{"compound": "strontium calcium telluride SrCa₂Te₃", "space_group": "Immm, #71", "system": "tellurium vacancy, crystallographic position 4j, x/a = 0.5, y/b = 0, z/c = 0.17", "method": "HSE06", "remark": "further charges may be stable", "ε(2+/+) − Ev [eV]": 1.23, "Ec − ε(2+/+) [eV]": 1.10, "ε(+/0) − Ev [eV]": 2.02, "Ec − ε(+/0) [eV]": 0.31}
{"compound": "chalcopyrite AgAlS₂", "space_group": "I4̄2d, #122", "system": "silver self-interstitial", "method": "HSE06", "remark": "further charges may be stable", "ε(+/−) − Ev [eV]": 3.00, "Ec − ε(+/−) [eV]": 0.15}
{"compound": "Li3Zn2SbO6", "space_group": "C2/m", "system": "W on Sb's site", "method": "HSE06", "ε(+/0) − Ev [eV]": 3.27, "Ec − ε(+/0) [eV]": 1.28, "ε(0/−) − Ev [eV]": 4.03, "Ec − ε(0/−) [eV]": 0.52}
{"compound": "copper indium gallium selenide Cu₃In₂GaSe₆", "space_group": "C2, #5", "system": "substitutional magnesium impurity at the indium site, Wyck. 2a, frac. coords. 0 0.5 0", "method": "r²SCAN with HSE06 band edges", "ε(0/−) − Ev [eV]": 0.04, "Ec − ε(0/−) [eV]": 0.91}
{"compound": "AgZnPO₄", "space_group": "P2₁, #4", "system": "interstitial hydrogen", "method": "DD-RSH-CAM", "ε(+/−) − Ev [eV]": 4.84, "Ec − ε(+/−) [eV]": 1.34}
{"compound": "cadmium sulfide CdS", "space_group": "P6₃mc, #186", "system": "substitutional lithium impurity at the cadmium site, 2b site (1/3, 2/3, 0.83)", "method": "r²SCAN+rVV10 with HSE06 band edges", "ε(0/−) − Ev [eV]": 0.34, "Ec − ε(0/−) [eV]": 1.83}
{"compound": "rubidium silver selenide RbAgSe₄", "space_group": "P2₁2₁2₁, #19", "system": "substitutional iodine impurity at the selenium site, Wyck. 4a, frac. coords. 0.19 0.86 0.1", "method": "r²SCAN+rVV10 with HSE06 band edges", "ε(+/0) − Ev [eV]": 0.82, "Ec − ε(+/0) [eV]": 1.13, "ε(0/−) − Ev [eV]": 1.02, "Ec − ε(0/−) [eV]": 0.93}
{"compound": "NbRuSb half-Heusler", "system": "substitutional nitrogen impurity at the antimony site", "method": "r²SCAN with HSE06 band edges", "ε(0/−) − Ev [eV]": 0.73, "Ec − ε(0/−) [eV]": 0.29}
{"compound": "Sr₂TiO₃F₂", "space_group": "P4/nmm, #129", "system": "substitutional aluminum impurity at the titanium site", "method": "DD-RSH-CAM", "remark": "further charges may be stable", "ε(0/−) − Ev [eV]": 1.95, "Ec − ε(0/−) [eV]": 4.20}
{"compound": "Cu2CdSnTeSe3", "space_group": "Cm", "system": "Al on Sn's site", "method": "r²SCAN+rVV10 with HSE06 band edges", "ε(0/−) − Ev [eV]": 0.04, "Ec − ε(0/−) [eV]": 0.56}
{"compound": "silver magnesium indium sulfide AgMg₂InS₄", "space_group": "I4̄2m, #121", "system": "sulfur vacancy", "method": "HSE06", "remark": "further charges may be stable", "ε(2+/0) − Ev [eV]": 1.20, "Ec − ε(2+/0) [eV]": 1.62}
{"compound": "wurtzite AlSb", "space_group": "P6₃mc, #186", "system": "substitutional samarium impurity at the aluminum site", "method": "r²SCAN+rVV10 with HSE06 band edges", "remark": "4f levels left out", "ε(0/−) − Ev [eV]": 1.50, "Ec − ε(0/−) [eV]": 0.14}
{"compound": "Cu₂HgSiTe₃Se", "space_group": "Cm, #8", "system": "substitutional lanthanum impurity at the mercury site", "method": "DD-RSH-CAM", "ε(+/0) − Ev [eV]": 0.89, "Ec − ε(+/0) [eV]": 0.00}
{"compound": "GaAl3N4", "space_group": "Pmn21", "system": "N vacancy, site 4b at 0.24 0.66 0.38", "method": "DD-RSH-CAM", "ε(3+/2+) − Ev [eV]": 1.27, "Ec − ε(3+/2+) [eV]": 4.46, "ε(2+/+) − Ev [eV]": 1.38, "Ec − ε(2+/+) [eV]": 4.35, "ε(+/0) − Ev [eV]": 4.55, "Ec − ε(+/0) [eV]": 1.19}
{"compound": "Cs3Al2Sb3", "space_group": "P21/m", "system": "Al vacancy", "method": "r²SCAN+rVV10 with HSE06 band edges", "remark": "further charges may be stable", "ε(+/−) − Ev [eV]": 0.52, "Ec − ε(+/−) [eV]": 0.73, "ε(−/3−) − Ev [eV]": 1.19, "Ec − ε(−/3−) [eV]": 0.07}
{"compound": "molybdenum oxide MoO₃", "space_group": "P6₃/m, #176", "system": "substitutional tungsten impurity at the molybdenum site", "method": "r²SCAN with HSE06 band edges", "remark": "further charges may be stable", "ε(+/0) − Ev [eV]": 0.96, "Ec − ε(+/0) [eV]": 3.36}
{"compound": "Si2ON2", "space_group": "Cmc21", "system": "C on Si's site", "method": "r²SCAN with HSE06 band edges", "ε(+/0) − Ev [eV]": 0.54, "Ec − ε(+/0) [eV]": 6.06, "ε(0/2−) − Ev [eV]": 5.23, "Ec − ε(0/2−) [eV]": 1.38}
{"compound": "β-NaFeO2-type LiInSe₂", "system": "substitutional magnesium impurity at the indium site", "method": "HSE06", "ε(+/−) − Ev [eV]": 0.60, "Ec − ε(+/−) [eV]": 2.05}
{"compound": "yttrium scandium oxide YSc₃O₆", "space_group": "Ia3̄, #206", "system": "scandium vacancy", "method": "HSE06", "ε(2+/+) − Ev [eV]": 0.84, "Ec − ε(2+/+) [eV]": 4.59, "ε(+/0) − Ev [eV]": 1.03, "Ec − ε(+/0) [eV]": 4.40}
{"compound": "tantalum vanadium oxide TaVO₅", "space_group": "P2₁/c, #14", "system": "substitutional tungsten impurity at the tantalum site, Wyckoff 4e, x = 0.06, y = 0.25, z = 0.36", "method": "DD-RSH-CAM", "remark": "further charges may be stable", "ε(+/−) − Ev [eV]": 3.77, "Ec − ε(+/−) [eV]": 1.36}
{"compound": "yttrium aluminum nitride YAl₃N₄", "space_group": "Cm, #8", "system": "yttrium vacancy", "method": "HSE06", "ε(+/0) − Ev [eV]": 1.33, "Ec − ε(+/0) [eV]": 2.41, "ε(0/−) − Ev [eV]": 2.24, "Ec − ε(0/−) [eV]": 1.50, "ε(−/3−) − Ev [eV]": 2.97, "Ec − ε(−/3−) [eV]": 0.77}
{"compound": "Ge₈Se₇S", "space_group": "P1̄, #2", "system": "selenium vacancy, Wyckoff position 2i (0.39, 0.41, 0.65)", "method": "DD-RSH-CAM", "remark": "further charges may be stable", "ε(2+/0) − Ev [eV]": 0.57, "Ec − ε(2+/0) [eV]": 0.84}
{"compound": "Sr₃Te₂S", "space_group": "I4/mmm, #139", "system": "substitutional lithium impurity at the strontium site, Wyck. 2a, frac. coords. 0 0 0", "method": "r²SCAN+rVV10 with HSE06 band edges", "remark": "further charges may be stable", "ε(0/−) − Ev [eV]": 0.22, "Ec − ε(0/−) [eV]": 2.28}
{"compound": "Ga3O3(PO4)", "space_group": "R3m", "system": "Si on Ga's site", "method": "r²SCAN with HSE06 band edges", "ε(+/0) − Ev [eV]": 5.37, "Ec − ε(+/0) [eV]": 0.06}